Computed values

| crystal | symmetry | system | method | substitution energy [eV] |
|---|---|---|---|---|
| Y3GaN | R-3m | Si substituting for Ga, 1 in 7 | DFT-r2SCAN | 0.32 |